OH-terminated α-cristobalite SiO$_2$(101) with 4.9 single Si-OH groups per nm², band of the bend of OH bonded to Si (the highest in wavenumber of 3 such; one mode per cell) at the reacting site after the step Si-O-H* + HfCl4 → Si-O-HfCl3* + HCl (earlier: SiCl4 binds at O-H and loses Cl as HCl, then H2O replaces the grafted group's Cl with OH, releasing HCl (three times)), simulation cell of 1.6 nm²; r2SCAN+rVV10 (remark: not checked against measurements; the product may have lower forms); infrared intensity per cell for polarization perpendicular to the surface: 12 km/mol